Calculated properties

- Ge3Sb4O12 (I-43d), electrons: r²SCAN + SOC Seebeck coefficient at 900 K (doping 1e+18 per cm³) -775 μV/K, Seebeck coefficient at 900 K (doping 1e+19 per cm³) -576 μV/K, Seebeck coefficient at 900 K (doping 1e+20 per cm³) -378 μV/K, Seebeck coefficient at 900 K (doping 1e+21 per cm³) -178 μV/K
- Mn2Co3Ga (P-3m1): DFT (r2SCAN) highest mode slope 2.6 cm-1/GPa, highest mode Gruneisen parameter 1.61, least Gruneisen parameter of modes from 50 cm-1 1.4, bulk modulus 176 GPa